Calculated properties

[MS1] Sc₄Pd₂AuGa in No. 166 (remark: doubtful: it includes the strain energy of another functional's geometry): formation energy per atom = -0.90 eV atom⁻¹
[LDA] SrPt₄Ga₂Al in No. 166, substitutional sodium on the strontium site (Na_Sr), 1 in 4: average DOS within approximately ±0.4 eV of the Fermi level = 0.372 states/eV per atom